With r2SCAN ΔSCF, we obtain for an In atom (with a share of the trapped electrons; neighbours O at 2.10, 2.26, 2.31, 2.42 and 2.53 Å; nearest metal Zn at 2.70 Å; 2.94 Å from the defect) at interstitial H (charge -1; as a hydroxyl; nearest metals Zn at 2.5 Å, In at 2.9 Å, Ga at 3.3 Å, Ga at 3.4 Å and Zn at 3.6 Å) in amorphous InGaZnO4 of low density (4.75 g/cm³) (remark: not checked against measurements; a learned potential made the glass; it may ionize in a larger cell; metals trap two of the electrons, and in HSE06 such forms are almost never as stable as charge +1; without the cell's charged background, about 0.2 eV higher per unit of positive charge) an In 3d core-level binding energy shift relative to the In average in the defect-free film of -0.66 eV.